Calculations on atomic sulfur adsorbed on the (0001) surface of hexagonal Ru (elemental ruthenium) [No. 194] (hcp-site S at the close-packed, square-faceted A step, with 2 S–Ru bond(s) to the step edge and 1 to the terrace, one S every 8.1 Å along the step, on unreconstructed vicinal (011̄9) with alternating A and B steps an average of 10.5 Å apart) with GGA-PBEsol yield a height h above the ideal (unrelaxed) step edge of 1.59 Å, a lateral distance from the unrelaxed step edge (positive towards the lower terrace) of -0.72 Å and a shortest S-Ru interatomic distance of 2.30 Å.
With GGA-PBEsol, we obtain for the solute Si on the (111) surface of Rh [Fm-3m] (unreconstructed, with the B step (close-packed, with a triangular microfacet), on the vicinal (332) surface with terraces 12.3 Å wide, one Si per 8.0 Å of step, with Si attached to the step as an adatom) a height h above the ideal (unrelaxed) step edge of -0.35 Å, a lateral distance from the unrelaxed step edge (positive towards the lower terrace) of 2.03 Å and a shortest Si-Rh interatomic distance of 2.31 Å.